PET-OMat-S (machine-learned potential) gives YIn₂N₃ (yttrium indium nitride) (P-3m1, no. 164) a K0 of 160 GPa.

PBE gives C15 ZrW₂ (-1.2% biaxial strain parallel to (001)) a computed bandgap of 0.00 eV. Measurements on unstrained ZrW2 (Fd-3m) find a band gap of 0 eV (a metal, no gap).

r2SCAN predicts that KAgH₂O₂ (Pm, no. 6) has a computed bandgap of 1.43 eV.

PBE gives MgZnSnO₄ (magnesium zinc tin oxide) (Pmma, no. 51) a ΔHf of -1.89 eV atom⁻¹.

PET-MAD-S 1.6+D3(BJ) (machine-learned potential) gives Bi₂Sb₂S₃Te₃ (Cm, no. 8) (remark: without LO-TO splitting) a top zone-centre optical mode of 245 1/cm.

PBE+D3(BJ) gives SnZr3S2Se6 (Pm) a ΔHf of -1.13 eV atom⁻¹.

MACE-MPA-0 (machine-learned potential) predicts that Bi₂RuFeO₆ (bismuth ruthenium iron oxide) (C2/m, no. 12) (at 3 GPa) has a cell volume per atom of 12.7 Å^3/atom.

PBEsol predicts that Ga₃AlAs₄ (gallium aluminum arsenide) (P-4m2, no. 115) (-1% biaxial strain parallel to (001)) has a total energy per atom referenced to zero strain of 1.639 meV per atom and a mean in-plane normal stress in the tension-positive convention of -1.154 GPa.

PBEsol gives MnZnAl4Te8 (C2) (-1% biaxial strain in the (001) plane) a total magnetic moment per atom of 0.36 μB/atom.

r2SCAN+D3(BJ) gives ScSbSeTe₂ (P2₁/m, no. 11) (-4.5% biaxial strain parallel to (001)) (remark: doubtful) a me* of 1.09 m_e.

PBE+U predicts that BaSr₂V₂O₆ (barium strontium vanadium oxide) (C2/m, no. 12) has an a of 21.27 angstrom, a b of 3.911 angstrom, a lattice constant c of 4.111 angstrom and a lattice parameter β (conventional cell) of 101.1 deg.

PBE gives KAuSeO6 (P312) (at 4 GPa) (remark: without LO-TO splitting) a top zone-centre optical mode of 662 1/cm.